Calculated properties

Calculations on FeAuSb4 (space group P21/c) with SCAN+rVV10 yield an average DOS within approximately ±0.4 eV of the Fermi level of 0.554 states/eV per atom. With r2SCAN meta-GGA, we obtain for Si substituting for Al (site 2 of 6) in AgCu3Al6 (space group P3m1) (1 in 18) a lattice parameter along the a axis of 4.145 angstrom, a c of 10.32 angstrom, an average distance from the dopant site to its 8 nearest neighbors of 2.676 angstrom and a ΔV/V (per-atom volumes) of 0.297 %. Calculations on the (11-20) face of rhombohedral Ba2SeTe (space group R-3m) (19.0 Å film) with vdW-DF3-opt2 yield a theoretical E_g (direct) of 1.444 eV. Calculations on a neutral magnesium vacancy defect (next to 3 Se and 1 Te) in trigonal MgCd2SeTe2 (space group P3m1) (36-atom cell, from the pure elements) with DFT (PBEsol) yield a formation energy of 4.18 eV. Calculations on the (001) face of cubic lead telluride (PbTe2) (space group Pa-3) (7.6 Å film) with WC yield an IP of 4.25 eV. Calculations on the (100) face of tetragonal magnesium yttrium selenide (MgY2Se3) (space group I4/mmm) (7.9 Å film) with HSE06 hybrid DFT yield a theoretical electronic band gap of 0.00 eV. Calculations on Si substituting for In in rock-salt InP (space group Fm-3m) (1 in 16) with r2SCAN+D4 yield a ΔE_sub of 0.50 eV. Calculations on tetragonal intermetallic ScHfPd6 (space group P4/mmm) with r2SCAN meta-GGA yield a lattice parameter along the a axis of 3.978 angstrom, a c of 7.961 angstrom, a ρ of 11.36 g cm⁻³, an average nearest-neighbor distance ⟨d_NN⟩ of 2.801 angstrom and a mean Sc–neighbor distance (12 nearest neighbors) of 2.825 angstrom. Calculations on a neutral vanadium-on-niobium antisite (site 2 of 2) in monoclinic vanadium niobium oxide (VNbO4) (space group Cm) (36-atom cell, from the pure elements) with DFT (PBEsol) yield a formation energy of 0.58 eV. Calculations on orthorhombic magnesium niobium sulfide (MgNb2S4) (space group Pnnm) with DFT (PBEsol) yield an incompressibility of 92 GPa. With r2SCAN meta-GGA, we obtain for a neutral oxygen vacancy defect (site 3 of 3) in monoclinic barium vanadium oxide (BaV2O6) (space group C2/m) (27-atom cell) a net magnetic moment of the simulation cell (spin only) of 1.999 μ_B and a highest spin moment of any atom of 1.400 μ_B. Calculations on molybdenum at the tantalum position in tetragonal intermetallic TaZnAl2 (space group P4/mmm) (1 in 8) with DFT (PBEsol) yield a ΔE_sub of 0.33 eV.